Computed values

* rutile HfO2(001) slab, 4.8 Å film: PBE surface energy 2.2 J/m²
* As1 Ga3 P2(100) slab (Imm2), 7.8 Å film: PET-OMAD-S (machine-learned potential) surface energy 0.8 J/m²
* ordered AlP0.5As0.5(11-20) slab (P3m1), 5.9 Å film: PBEsol surface energy 0.9 J/m²
* L10 PdPt(110) slab, 17.5 Å film: MACE-MPA-0 (machine-learned potential) surface energy 1.9 J/m²
* Al1 Cu3 In2 O6(100) slab (C2/m), 14.3 Å film: PBE surface energy 1.6 J/m²
* ScTaFeCo (P4mm), (110) surface, 6.5 Å film: PBE surface energy 2.0 J/m²
* α-PbF2(001) slab, 15.7 Å film: CHGNet 0.3.0 (machine-learned potential) surface energy 0.2 J/m²
* Al1 N6 Sc5(100) slab (C2/m), 13.2 Å film: r2SCAN surface energy 1.2 J/m²